First-principles data

[G₀W₀@r²SCAN] CsYTe3O8 [R-3], on the r2SCAN structure: computed E_gap = 5.35 eV